DFT results

compound & system & theory & remark & result \\
\hline
single Ca atom on freestanding pristine monolayer InSe & as adsorbed, periodic sheet model with 64 atoms & r2SCAN+rVV10 & the spin state depends on the k-mesh & highest occupied molecular orbital (HOMO) energy with respect to the vacuum on the atom's side of the sheet -3.53 eV; LUMO level, with the atom-side vacuum level as zero -3.02 eV \\
single Sb atom on free-standing ML h-BN with an B-rich 5-7 tilt grain boundary (B-B bonds, misorientation 21.8°) & binding site reached from above, in-plane periodic sheet, 96 atoms per cell excluding the adatom & r2SCAN+rVV10 & the cell has a second, opposite boundary & highest occupied molecular orbital (HOMO) energy with respect to the vacuum on the atom's side of the sheet -5.04 eV; LUMO level, with the atom-side vacuum level as zero -3.26 eV \\
one Cd atom on free-standing monolayer 1H-WS2 with one S vacancy in the upper face & where it lands from above, in a periodic sheet of 80 atoms & r2SCAN+rVV10 & - & highest occupied molecular orbital (HOMO) energy with respect to the vacuum on the atom's side of the sheet -5.06 eV; LUMO level, with the atom-side vacuum level as zero -4.56 eV \\
one Ta atom on free-standing monolayer 1H-MoTe2 with one Mo vacancy & where it lands, in a periodic sheet of 62 atoms & HSE06+rVV10 on r2SCAN+rVV10 geometries & - & highest occupied molecular orbital (HOMO) energy with respect to the vacuum on the atom's side of the sheet -5.01 eV; LUMO level, with the atom-side vacuum level as zero -4.21 eV \\
Zn adatom on free-standing 1H-MoS$_2$ monolayer with a MoS_6 vacancy, one Mo removed with all six nearest S & as adsorbed, periodic sheet model with 74 atoms & r2SCAN+rVV10 & - & highest occupied molecular orbital (HOMO) energy with respect to the vacuum on the atom's side of the sheet -5.91 eV; LUMO level, with the atom-side vacuum level as zero -5.52 eV \\
one W atom on free-standing monolayer h-BN with a single B vacancy, at 2% biaxial tension & where it lands, in a periodic sheet of 71 atoms & HSE06+rVV10 on r2SCAN+rVV10 geometries & - & highest occupied molecular orbital (HOMO) energy with respect to the vacuum on the atom's side of the sheet -4.59 eV; LUMO level, with the atom-side vacuum level as zero -1.69 eV \\
one Co atom on free-standing monolayer 1H-WSe2 with two neighbouring Se vacancies in the upper face & where it lands from above, in a periodic sheet of 79 atoms & r2SCAN+rVV10 & - & highest occupied molecular orbital (HOMO) energy with respect to the vacuum on the atom's side of the sheet -5.17 eV; LUMO level, with the atom-side vacuum level as zero -4.23 eV \\
free-standing pristine monolayer h-BN, at 4% biaxial tension & - & HSE06+rVV10 on r2SCAN+rVV10 geometries & - & vacuum-referenced HOMO energy -6.73 eV; LUMO level (vacuum level = 0) -1.07 eV \\
Ni adatom on free-standing 1H-MoS$_2$ monolayer with a θ = 21.8° 5-7 tilt GB featuring Mo-Mo bonds & as adsorbed, periodic sheet model with 120 atoms & HSE06+rVV10 on r2SCAN+rVV10 geometries & the cell has a second, opposite boundary & highest occupied molecular orbital (HOMO) energy with respect to the vacuum on the atom's side of the sheet -5.79 eV; LUMO level, with the atom-side vacuum level as zero -5.17 eV \\
one Ag atom on free-standing monolayer h-BN with a six-atom hole (one ring) & as adsorbed, periodic sheet model with 66 atoms & HSE06+rVV10 on r2SCAN+rVV10 geometries & - & highest occupied molecular orbital (HOMO) energy with respect to the vacuum on the atom's side of the sheet -4.30 eV; LUMO level, with the atom-side vacuum level as zero -2.82 eV \\
one Rh atom on unsupported 1H-MoS$_2$ monolayer with three S columns removed around a single ring & as adsorbed, periodic sheet model with 75 atoms & HSE06+rVV10 on r2SCAN+rVV10 geometries & - & highest occupied molecular orbital (HOMO) energy with respect to the vacuum on the atom's side of the sheet -5.98 eV; LUMO level, with the atom-side vacuum level as zero -5.15 eV \\
free-standing monolayer 1H-MoSe2 with one Se vacancy in the upper face & in a periodic sheet of 80 atoms & HSE06+rVV10 on r2SCAN+rVV10 geometries & - & highest filled level relative to the vacuum (upper face) -5.84 eV; lowest empty level relative to the vacuum (upper face) -4.23 eV \\
free-standing h-BN monolayer with one B vacancy, the 3 atoms bordering it swapped for O, plus one Co adatom & as adsorbed, periodic sheet model with 71 atoms & r2SCAN+rVV10 & - & highest occupied molecular orbital (HOMO) energy with respect to the vacuum on the atom's side of the sheet -3.29 eV; LUMO level, with the atom-side vacuum level as zero -1.71 eV \\
one Fe atom on free-standing pristine monolayer 1H-MoSe2 & where it lands, in a periodic sheet of 81 atoms & r2SCAN+rVV10 & - & highest occupied molecular orbital (HOMO) energy with respect to the vacuum on the atom's side of the sheet -4.65 eV; LUMO level, with the atom-side vacuum level as zero -3.84 eV \\
one Au atom on a perfect hexagonal SiO$_2$ bilayer sheet without a substrate & as adsorbed, periodic sheet model with 84 atoms & HSE06+rVV10 on r2SCAN+rVV10 geometries & - & highest occupied molecular orbital (HOMO) energy with respect to the vacuum on the atom's side of the sheet -5.95 eV; LUMO level, with the atom-side vacuum level as zero -4.18 eV \\
Sr (single atom) / free-standing 1L h-BN with one V_N & binding site reached from above, in-plane periodic sheet, 71 atoms per cell excluding the adatom & r2SCAN+rVV10 & - & highest occupied molecular orbital (HOMO) energy with respect to the vacuum on the atom's side of the sheet -3.23 eV; LUMO level, with the atom-side vacuum level as zero -2.23 eV \\
individual Sn atom on a free-standing 1H-WS$_2$ membrane with a defect cut from its upper face by removing one W and three S atoms bonded to it & binding site reached from above, in-plane periodic sheet, 77 atoms per cell excluding the adatom & HSE06+rVV10 on r2SCAN+rVV10 geometries & - & highest occupied molecular orbital (HOMO) energy with respect to the vacuum on the atom's side of the sheet -5.34 eV; LUMO level, with the atom-side vacuum level as zero -4.59 eV \\
one Ti atom on free-standing monolayer 1H-MoS2 with a vacancy of one Mo and all its six S neighbours & where it lands, in a periodic sheet of 74 atoms & r2SCAN+rVV10 & - & highest occupied molecular orbital (HOMO) energy with respect to the vacuum on the atom's side of the sheet -5.83 eV; LUMO level, with the atom-side vacuum level as zero -5.68 eV \\
single Pb atom on free-standing ML h-BN with an B-rich 5-7 tilt grain boundary (B-B bonds, misorientation 21.8°) & binding site reached from above, in-plane periodic sheet, 96 atoms per cell excluding the adatom & r2SCAN+rVV10 & the cell has a second, opposite boundary & highest occupied molecular orbital (HOMO) energy with respect to the vacuum on the atom's side of the sheet -3.89 eV; LUMO level, with the atom-side vacuum level as zero -2.71 eV \\
one Pt atom on free-standing monolayer 1T-PtSe2 with one Se vacancy in the upper face & where it lands from above, in a periodic sheet of 47 atoms & r2SCAN+rVV10 & - & highest occupied molecular orbital (HOMO) energy with respect to the vacuum on the atom's side of the sheet -5.91 eV; LUMO level, with the atom-side vacuum level as zero -4.28 eV \\
Ru adatom on a free-standing 1H-MoS$_2$ monolayer with a single top-side S vacancy, biaxially stretched by 6% & binding site reached from above, in-plane periodic sheet, 80 atoms per cell excluding the adatom & r2SCAN+rVV10 & - & highest occupied molecular orbital (HOMO) energy with respect to the vacuum on the atom's side of the sheet -5.65 eV; LUMO level, with the atom-side vacuum level as zero -5.25 eV \\
one Ti atom on free-standing pristine monolayer 1T-PtS2 & where it lands, in a periodic sheet of 48 atoms & HSE06+rVV10 on r2SCAN+rVV10 geometries & - & highest occupied molecular orbital (HOMO) energy with respect to the vacuum on the atom's side of the sheet -5.85 eV; LUMO level, with the atom-side vacuum level as zero -4.66 eV \\
one Mo atom on free-standing monolayer 1H-WS2 with two neighbouring empty S columns & where it lands, in a periodic sheet of 77 atoms & r2SCAN+rVV10 & - & highest occupied molecular orbital (HOMO) energy with respect to the vacuum on the atom's side of the sheet -5.24 eV; LUMO level, with the atom-side vacuum level as zero -4.52 eV \\
one K atom on free-standing single-layer 1T-PtSe$_2$ with one Pt atom removed & binding site reached from above, in-plane periodic sheet, 47 atoms per cell excluding the adatom & r2SCAN+rVV10 & - & highest occupied molecular orbital (HOMO) energy with respect to the vacuum on the atom's side of the sheet -4.08 eV; LUMO level, with the atom-side vacuum level as zero -3.78 eV \\
one Ca atom on a free-standing GaSe monolayer missing one Se atom from its upper face & binding site reached from above, in-plane periodic sheet, 63 atoms per cell excluding the adatom & r2SCAN+rVV10 & - & highest occupied molecular orbital (HOMO) energy with respect to the vacuum on the atom's side of the sheet -4.57 eV; LUMO level, with the atom-side vacuum level as zero -3.12 eV \\
one Mn atom on free-standing monolayer h-BN with a single B vacancy, at 2% biaxial tension & where it lands, in a periodic sheet of 71 atoms & r2SCAN+rVV10 & - & highest occupied molecular orbital (HOMO) energy with respect to the vacuum on the atom's side of the sheet -4.28 eV; LUMO level, with the atom-side vacuum level as zero -3.73 eV \\
free-standing monolayer GaSe with one Se vacancy in the upper face & supercell containing 63 atoms, periodic in-plane & r2SCAN+rVV10 & - & highest filled level relative to the vacuum (upper face) -5.81 eV; lowest empty level relative to the vacuum (upper face) -3.96 eV \\
Rh adatom on a free-standing 1T-HfSe$_2$ monolayer with a nearest-neighbour Se divacancy across the layer, one vacancy in the top and one in the bottom face & as adsorbed, periodic sheet model with 46 atoms & HSE06+rVV10 on r2SCAN+rVV10 geometries & the spin state depends on the k-mesh & highest occupied molecular orbital (HOMO) energy with respect to the vacuum on the atom's side of the sheet -4.96 eV; LUMO level, with the atom-side vacuum level as zero -4.62 eV \\
one Re atom on free-standing monolayer 1H-MoS2 with two neighbouring empty S columns & where it lands, in a periodic sheet of 77 atoms & HSE06+rVV10 on r2SCAN+rVV10 geometries & - & highest occupied molecular orbital (HOMO) energy with respect to the vacuum on the atom's side of the sheet -5.81 eV; LUMO level, with the atom-side vacuum level as zero -4.98 eV \\
one Al atom on free-standing pristine monolayer 1T-ZrS2 & where it lands, in a periodic sheet of 48 atoms & r2SCAN+rVV10 & - & highest occupied molecular orbital (HOMO) energy with respect to the vacuum on the atom's side of the sheet -5.10 eV; LUMO level, with the atom-side vacuum level as zero -5.03 eV \\
Cu (single atom) / free-standing 1L h-BN with one V_B & as adsorbed, periodic sheet model with 71 atoms & HSE06+rVV10 on r2SCAN+rVV10 geometries & - & highest occupied molecular orbital (HOMO) energy with respect to the vacuum on the atom's side of the sheet -6.38 eV; LUMO level, with the atom-side vacuum level as zero -3.94 eV \\
one Ta atom on a free-standing GaS monolayer missing one S atom from its upper face & binding site reached from above, in-plane periodic sheet, 63 atoms per cell excluding the adatom & HSE06+rVV10 on r2SCAN+rVV10 geometries & - & highest occupied molecular orbital (HOMO) energy with respect to the vacuum on the atom's side of the sheet -5.70 eV; LUMO level, with the atom-side vacuum level as zero -3.79 eV \\